[r²SCAN shifted to the HSE06 gap + spin-orbit coupling] Y2ZnTe4 (space group Pnma): refractive index at 589 nm (along a) = 3.31, refractive index at 589 nm (along b) = 3.38, refractive index at 589 nm (along c) = 3.31
[r²SCAN shifted to the HSE06 gap] orthorhombic ordered Cs0.5Rb0.5C (space group Pnma, #62): refractive index at long wavelengths = 1.70, electronic permittivity = 2.90, refractive index at 589 nm = 1.74, birefringence at long wavelengths = 0.145, birefringence at 589 nm = 0.163, Abbe number = 27
[r²SCAN + spin-orbit coupling] monoclinic GeVTe6 (space group C2/m, #12): orbital moments (spins along [1 0 0.09], V) = -0.004 μB, orbital moments (spins along b, V) = -0.005 μB
[DFT (r2SCAN)] trigonal PtAuSn2 (space group P-3m1, #164): resistivity times mean free path along worst axis = 13.9 ×10⁻¹⁶ Ω m²